Computed values

wurtzite Al0.833Mg0.083Zr0.083N, 180° domain wall, (11-20) wall plane, the armchair inversion boundary, one random arrangement of 240 sites by LDA on r2SCAN+rVV10 geometries (remark: not checked against measurements) → wall energy 264 mJ/m², mean barrier for the wall to move one step, held flat 219 mJ/m²